GaTl2Cs3O6 (space group No. 12) (+0.75% biaxial strain in the (010) plane) was studied in HSE06, where its d_max from Cs to its first coordination shell equals 3.433 angstrom and its (010) out-of-plane strain equals -0.738 %.